{"formula": "HfTa2C3", "sg": "Immm", "case": "neutral Hf vacancy, 30-atom cell, from the pure elements", "xc": "vdW-DF-C09", "remark": "doubtful: it includes the strain energy of another functional's geometry", "formation energy [eV]": 5.8}
{"formula": "rock salt tantalum carbide", "case": "boron atom occupying a carbon lattice site (B_C), 1 in 16", "xc": "optB88-vdW", "remark": "doubtful: it includes the strain energy of another functional's geometry", "substitution energy [eV]": 0.2}
{"formula": "Zr6Co4GeSi5", "sg": "Cm", "case": "neutral O interstitial, 48-atom cell", "xc": "PBEsol", "density of states within about 0.4 eV of the Fermi level [states/eV per atom]": 0.702}
{"formula": "TiNbRu2(110) surface", "sg": "P4/mmm", "case": "6.5 Å film", "xc": "r2SCAN", "work function [eV]": 4.6}
{"formula": "InGa3Sb2As2", "sg": "Amm2", "xc": "PBE", "highest zone-centre vibration of the computed cell [cm⁻¹]": 219.1, "energy of mixing from InGa3Sb4 and InGa3As4 in the Amm2 structure [meV/atom]": 26.29}
{"formula": "Hf2Zr2CN3", "sg": "P-3m1", "xc": "PBEsol", "lattice constant a [Å]": 3.167, "lattice constant c [Å]": 10.88}
{"formula": "rutile tin dioxide(100) surface", "sg": "P42/mnm", "case": "4.8 Å film", "xc": "PET-OMat-S (machine-learned potential)", "surface energy [J/m²]": 1.1}
{"formula": "Ag4WO4", "sg": "I4/mmm", "xc": "r2SCAN", "lattice constant a [Å]": 7.180, "lattice constant c [Å]": 4.957, "density [g/cm³]": 8.828, "mean distance to the nearest neighbour [Å]": 2.110, "shortest distance between two atoms [Å]": 1.892}
{"formula": "silver cobalt oxide", "sg": "R-3m", "xc": "LDA", "calculated band gap [eV]": 0.2}
{"formula": "WSeTe", "sg": "P-3m1", "case": "sheet, 2 layers", "xc": "r2SCAN+D3(BJ)", "mean distance to the nearest neighbour [Å]": 2.602, "height between the outermost atoms [Å]": 10.13, "mean spacing of the layers [Å]": 6.576}
{"formula": "MgSnBi2", "sg": "R3m", "case": "antimony atom occupying a tin lattice site (Sb_Sn), 1 in 7", "xc": "PBE", "substitution energy [eV]": 0.2}
{"formula": "Au", "sg": "Fm-3m", "case": "(001) surface, 10.2 Å film", "xc": "PET-MAD-S 1.6 (machine-learned potential)", "surface energy [J/m²]": 1.1, "observed": "Au (Fm-3m): mean surface energy = 1.4 J/m² (solid-vapor)"}
{"formula": "LiInAsCl(11-20) surface", "sg": "R3m", "case": "4.2 Å film", "xc": "PBEsol", "mean distance to the nearest neighbour [Å]": 2.415, "distance between the film's outermost nuclei [Å]": 3.096, "shortest distance between two atoms [Å]": 2.326}
{"formula": "Ti3Co3GeSi2", "sg": "P-62m", "xc": "WC", "density of states within about 0.4 eV of the Fermi level [states/eV per atom]": 0.715}
{"formula": "Ga2InAsSb2", "sg": "I-4m2", "xc": "PBEsol", "calculated band gap [eV]": 0.0}
{"formula": "O1-NiO2", "sg": "P-3m1", "case": "neutral F interstitial, 27-atom cell", "xc": "WC", "net spin moment of the cell [μB]": 0.924, "largest spin moment on one atom [μB]": 0.165}
{"formula": "Au3Bi", "sg": "Pmmn", "xc": "PBE", "volume [Å³ per atom]": 21}
{"formula": "rutile tungsten dioxide(001) surface", "sg": "P42/mnm", "case": "6.8 Å film", "xc": "PBE", "work function [eV]": 4.1, "observed": "WO2 (P21/c): work function = 4.95 eV"}
{"formula": "B2 ScAl", "case": "indium atom occupying an aluminum lattice site (In_Al), 1 in 16", "xc": "r2SCAN", "density of states within about 0.4 eV of the Fermi level [states/eV per atom]": 0.468}
{"formula": "NbSiC2", "sg": "P63mc", "case": "neutral missing carbon atom (v_C) (4-fold site), 32-atom cell", "xc": "TPSS", "density of states within about 0.4 eV of the Fermi level [states/eV per atom]": 0.335}
{"formula": "Hf5C2N3(110) surface", "sg": "I4/mmm", "case": "9.1 Å film", "xc": "PBE", "density of states within about 0.2 eV of the Fermi level [states/eV per atom]": 0.194}
{"formula": "wurtzite zinc telluride(10-10) surface", "case": "7.4 Å film", "xc": "HSE06@PBE", "electron affinity [eV]": 3.0, "observed": "ZnTe (F-43m): electron affinity = 3.5 eV (approximate value)"}
{"formula": "bismuth arsenate(001) surface", "sg": "I41/a", "case": "8.7 Å film", "xc": "PBEsol", "mean distance to the nearest neighbour [Å]": 1.835, "distance between the film's outermost nuclei [Å]": 7.577, "shortest distance between two atoms [Å]": 1.698}
{"formula": "Pt3Se4S2", "sg": "R3", "case": "2D form, 1 layer", "xc": "r2SCAN+D3(BJ)-ATM", "cleavage energy [J/m²]": 0.3}